α-cristobalite SiO2(101) at a hydroxyl coverage of 4.9 nm⁻² (one OH per silanol Si), reaction O-Si(SiCl3)Cl2* + OH → O-Si(SiCl3)Cl(OH)* + Cl (ligand's substitution by a radical; following O-H* + Si2Cl6 → O-Si(SiCl3)Cl2* + HCl; the grafted Si is bonded to one O of the surface; SiCl3 = trichlorosilyl), in-plane supercell area of 1.63 nm²
functional: r²SCAN+rVV10
remark: not checked against measurements
adsorption energy E_ads of the reactant (negative = exothermic): -0.27 eV
reaction energy from separated reactants to separated products: -0.75 eV
E_rxn at the preferred site among those considered (non-interacting reactants to non-interacting products): -0.99 eV
reaction energy ΔE from non-interacting reactants to adsorbed products, desorption not included: -1.08 eV
desorption energy of the gaseous byproduct: 0.33 eV